First-principles data

crystal; space group; system; method; remark; CBM depth below vacuum [eV]; experiment
YScCr2O8; I-4m2, no. 119; (1 0 0) surface plane, thickness t = 3.5 Å; hybrid DFT (HSE06); doubtful; 4.50; -
AgPbSeF; P4/nmm, no. 129; (1 0 1) surface plane, thickness t = 11.2 Å; optB88-vdW; -; 4.13; -
In4AlAsSb4; Imm2; (010) surface, 9.0 Å film; DFT (r2SCAN); -; 3.90; -
CuAsO2; -; sheet; DFT (LDA); -; 2.82; -
LiLaAg2P2; -; (10-10) film, ~15 Å thick, indexed on the ordered crystal's axes, outermost Ag replaced by Au; DFT (PBEsol); -; 3.39; -
hexagonal K3Bi; P6_3/mmc, no. 194; (0001) surface plane, thickness t = 16.3 Å; hybrid DFT (HSE06); -; 1.98; -
HfSSe; -; sheet; DFT (PBEsol); -; 5.11; -
MgTeMoO6; P2_12_12, no. 18; sheet, layer count 2; r2SCAN+rVV10; -; 4.86; -
InGa5Te3Se3; Cm, no. 8; sheet, layer count 2; r2SCAN+D3(BJ)+SOC; doubtful; 3.55; -
Li2HfCl6; R-3, no. 148; sheet, 1 layer thick; DFT (LDA); -; 4.53; -
ordered AgIn0.5Ga0.5Te2; I-42m, no. 121; (1 0 0) surface plane, thickness t = 12.5 Å; DFT (PBEsol); -; 4.07; -
Rb2LiAlF6; P-3m1, no. 164; (11-20) surface plane, thickness t = 8.8 Å; hybrid DFT (HSE06); -; 1.48; -
SrThCl6; R-3, no. 148; (10-10) surface plane, thickness t = 7.8 Å; hybrid DFT (HSE06); -; 3.02; -
elpasolite Rb2NaCrF6; -; (1 1 0) surface plane, thickness t = 11.9 Å; HISS; -; 1.60; -
ordered WSe0.5Te1.5; P2_1/m, no. 11; sheet, layer count 2; TASK; -; 3.17; -
anatase-type ZrO2; I4_1/amd, no. 141; (1 1 0) surface plane, thickness t = 4.2 Å; DFT (LDA); -; 2.98; ZrO2 (phase not stated): electron affinity 2.5 eV